Computed values

Ni3TeO6 (nickel orthotellurate) [Ia-3, No. 206], ion: O, by: vacancy, directions: 1 | r2SCAN (on a learned potential's structures, which DFT didn't relax again where its forces were small, with any size correction from that potential's own relaxations) (remark: here with no correction for the supercell's size) | migration barrier for O by vacancies along the easiest path 1.34 eV
lead copper oxide PbCuO2 [Imma, No. 74], ion: O, by: vacancy, directions: 1 | r2SCAN+U (on a learned potential's structures, which DFT didn't relax again where its forces were small, with any size correction from that potential's own relaxations) (remark: here with no correction for the supercell's size) | migration barrier for O by vacancies along the easiest path 0.90 eV
Co1 Ni1 O4 Si1 [Imma, No. 74], ion: O, by: vacancy, directions: 1 | r2SCAN+U (on a learned potential's structures, which DFT didn't relax again where its forces were small, with any size correction from that potential's own relaxations) | migration barrier for O by vacancies along the easiest path 1.43 eV
Mg3TeO6 (magnesium orthotellurate) [R-3, No. 148] | r2SCAN (on a learned potential's structures, which DFT didn't relax again where its forces were small, with any size correction from that potential's own relaxations) | migration barrier for O by vacancies along the easiest path 1.75 eV